With DFT-r2SCAN, we obtain for La on Al's site in alpha-AlF3 (R-3c) a r_min(La–F), charge state q = +1 of 2.22 Å, a distance of the La atom from the lattice site, charge +1 of 0.35 Å, a r_min(La–F), charge state q = 0 of 2.23 Å and a distance of the La atom from the lattice site, charge 0 of 0.25 Å.